DFT-PBE run on Os3Ge7 (Im-3m, No. 229) finished: formation energy per atom = 0.0 eV atom⁻¹
DFT-PBE run on RbNdTe2 (P63/mmc, No. 194) finished: density ρ = 5.01 g/cc
r2SCAN+rVV10 run on CsCu4Se3 (P4/mmm) (remark: the crystal is unstable) finished: energy release (−ΔE) on reactive uptake of O2 = 3.47 eV per molecule
r2SCAN+D4 run on SbF5 (P-1) finished: formation energy per atom = -2.4 eV atom⁻¹
DFT-r2SCAN run on Ag2NiCl6 (C2/m) finished: total magnetic moment per atom = 0.0 μB/atom
DFT-PBE run on HfReSi (P-62m, No. 189) finished: total magnetic moment per atom = 0.0 μB/atom
DFT-PBEsol run on KV3Te3 (P-6, No. 174) finished: formation energy per atom = -0.5 eV atom⁻¹
DFT-HSE06 run on AgMoF8 (I-4m2, No. 119) finished: calculated VBM–CBM gap = 2.7 eV
DFT-r2SCAN run on Eu2Ga3Ge (P6/mmm, No. 191) finished: formation energy per atom = -0.7 eV atom⁻¹
DFT-PBE run on SmPdSb (P63mc) finished: formation energy per atom = -1.1 eV atom⁻¹
r2SCAN+rVV10 run on Cs2LiWCl6 (Fm-3m) finished: calculated VBM–CBM gap = 2.0 eV
r2SCAN+rVV10 run on RbNi3O6 (Cmcm, No. 63) finished: density ρ = 4.37 g/cc, energy above the lowest-energy combination of other phases = -20 meV atom⁻¹, E_coh = 4.49 eV atom⁻¹